DFT results

compound & symmetry & case & functional & result & observed \\
\hline
LuZnPO & R$\bar{3}$m, No. 166 & - & DFT-r2SCAN & calculated Kane energy of the transition across the least direct gap 0.01 eV; calculated height of the onset of absorption above the band gap 1.10 eV & - \\
LaAsS & Pnma, No. 62 & - & DFT-r2SCAN & formation energy -1.90 eV per atom & - \\
cubic SrGeO$_{3}$ & - & - & DFT-r2SCAN & holes' distance to the next band at their edge 0.00 eV; holes' least distance to the next band, among the states near their edge 0.00 eV; distance from the electrons' edge to the other spin's 0.00 eV; distance from the holes' edge to the other spin's 0.00 eV & - \\
Mg$_{5}$In & P$\bar{3}$m1, No. 164 & - & DFT-PBEsol & phonon-limited resistivity at 300 K 5.4 μΩ cm & - \\
Li$_{2}$PtP & P3m1, No. 156 & - & DFT-r2SCAN & phonon-limited resistivity at 300 K 20.0 μΩ cm & - \\
Cs$_{2}$Ag$_{3}$I$_{7}$ & Pm, No. 6 & - & r2SCAN+rVV10 & calculated band gap 1.08 eV & - \\
Nd$_{2}$Ge$_{2}$O$_{7}$ & P2$_{1}$/c, No. 14 & temperature: 300 & DFT-r2SCAN & lattice thermal conductivity in its best direction at 300 K by the Boltzmann equation in r2SCAN 3.11 W/(m K); mean lattice thermal conductivity with one isotope of each element at 300 K by the Boltzmann equation in r2SCAN 2.62 W/(m K); share of the heat-carrying phonons' scattering that is by four-phonon collisions at 300 K by the Boltzmann equation in r2SCAN 6 %; free path beyond which half of the heat is carried at 300 K by the Boltzmann equation in r2SCAN 20.3 nm & - \\
BaSrAu2Sb2 & P-6m2 & - & PBEsol with the coupling to phonons, with spin-orbit coupling & Sommerfeld coefficient γ, with spin-orbit coupling 3.66 mJ/(mol K²) & - \\
AgTaS$_{2}$ & P6$_{3}$/mmc, No. 194 & - & DFT-r2SCAN & calculated band gap 0.00 eV & - \\
Co$_{2}$SbAs & P$\bar{6}$m2, No. 187 & - & DFT-r2SCAN & spin polarisation of the current, negative for the minority spin 0.0 % & - \\
SnP$_{2}$Se$_{6}$ & Fdd2, No. 43 & - & r2SCAN+rVV10 & volume 28.7 Å³ per atom & - \\
Li$_{5}$TaO$_{5}$ & C2/m, No. 12 & - & DFT-r2SCAN & density-of-states mass of the electrons 2.14 mₑ; electron mass in the lightest direction 0.56 mₑ; electron mass in the heaviest direction 6.04 mₑ; electrons' distance to the next band at their edge 0.34 eV; density-of-states mass of the holes 6.37 mₑ; hole mass in the lightest direction 1.36 mₑ & - \\
PtAl$_{6}$ & P4/mmm, No. 123 & - & r2SCAN+rVV10 & magnetic moment 0.00 μB per atom & - \\
Ca$_{2}$Pd & Pnma, No. 62 & - & DFT-PBEsol & density 3.95 g/cm³; states at Fermi level 0.47 per eV per atom & - \\
LiInTe$_{2}$ & P3m1, No. 156 & - & DFT-HSE06 & calculated band gap 1.01 eV & LiInTe2 (tetragonal, I-42d): band gap = 1.5 eV (direct) \\
SrCd$_{2}$Al$_{2}$ & I4/mmm, No. 139 & - & r2SCAN+rVV10 & density 5.16 g/cm³; energy above competing phases 40 meV/atom; cohesive energy 2.65 eV/atom; states at Fermi level 0.37 per eV per atom & - \\
TiNb$_{2}$Re & Fm$\bar{3}$m, No. 225 & - & DFT-r2SCAN & formation energy -0.21 eV per atom & - \\
CsBaSb & Pnma, No. 62 & - & G₀W₀@r2SCAN (with r2SCAN's spin-orbit coupling added) & calculated least direct gap by G0W0 with spin-orbit coupling 2.21 eV; calculated excess of the least direct gap over the band gap by G0W0 with spin-orbit coupling 0.00 eV & - \\
Mg$_{2}$Pd$_{5}$Zn$_{3}$ & P4/mmm, No. 123 & - & DFT-r2SCAN & density 8.83 g/cm³; energy above competing phases 14 meV/atom; cohesive energy 3.48 eV/atom; states at Fermi level 0.27 per eV per atom & - \\
SrHg$_{2}$Cd$_{2}$ & I4/mmm, No. 139 & - & r2SCAN+rVV10, from the optical spectrum & plasma energy of the free electrons 6.46 eV & - \\
PtPI & F$\bar{4}$3m, No. 216 & - & r2SCAN+rVV10, averaged at 300 K & mean hole mass 0.942 mₑ & - \\
PoO$_{2}$ & Fm$\bar{3}$m, No. 225 & - & r2SCAN+D4 & formation energy -1.09 eV per atom & formation enthalpy = -60 kcal/mol (298 K) \\
Ni5Be3Si4 & R-3m & - & DFT-r2SCAN & phonon-limited resistivity at 300 K 9.0 μΩ cm & - \\
RbY2CuS4 & Cmcm & - & DFT-r2SCAN & mean lattice thermal conductivity with one isotope of each element at 300 K by the Boltzmann equation in r2SCAN 3.21 W/(m K); share of the heat-carrying phonons' scattering that is by four-phonon collisions at 300 K by the Boltzmann equation in r2SCAN 10 % & - \\